Calculated properties

1. SiO$_{2}$(101) (α-cristobalite) with a surface F density of 4.9 nm⁻², one impact of a neutral 50 eV Ar atom, incident along the normal, aimed at a point 0.1 Å from the highest Si atom, on a line that passes 0.72 Å from F 1.3 Å above the top and 0.10 Å from Si 0.1 Å below the top, slab at 0 K, at the moment of the greatest force on the projectile: r²SCAN molecular dynamics (remark: one trajectory, not a mean) force on the incident particle 42.1 eV/Å, instantaneous distance of the projectile from the nearest fluorine atom 1.44 Å, projectile depth d below the host's uppermost atom (d < 0 above it) -2.22 Å, kinetic energy E$_{kin}$ of the bombarding particle 28.02 eV
2. Si(111), with one H on each top Si atom, after 5.2 exchanges per nm² of H for F, one impact of a neutral 50 eV Ar atom, incident along the normal, on a line that passes 1.28 Å from F 1.6 Å above the top and 1.25 Å from Si 0.1 Å below the top, slab at 0 K, at the moment of the greatest force on the projectile: r²SCAN molecular dynamics (remark: one trajectory, not a mean) force on the incident particle 24.5 eV/Å, instantaneous distance of the projectile from the nearest silicon atom 1.64 Å, projectile depth d below the host's uppermost atom (d < 0 above it) 2.71 Å, kinetic energy E$_{kin}$ of the bombarding particle 11.93 eV
3. clean monoclinic HfO$_{2}$($\bar{1}$11) surface, one impact of a neutral 25 eV C atom, incident along the normal, aimed at a point 0.1 Å from the highest Hf atom, on a line that passes 1.69 Å from O at the top and 0.10 Å from Hf 0.9 Å below the top, slab at 0 K, at the moment of the greatest force on the projectile: r²SCAN molecular dynamics (remark: one trajectory, not a mean) force on the incident particle 86.8 eV/Å, instantaneous distance of the projectile from the nearest hafnium atom 1.20 Å, projectile depth d below the host's uppermost atom (d < 0 above it) -0.26 Å, kinetic energy E$_{kin}$ of the bombarding particle 1.11 eV